{"compound": "ZnCu2GeSTe3", "space_group": "No. 8", "method": "HSE12s", "near-Fermi-level density of states (DOS, window half-width ≈ 0.4 eV) [states/eV per atom]": 0.017}